Simulation summary

compound; method; γ_int [J/m²]
ZrCr2 on BP(001); DFT (r2SCAN); 0.42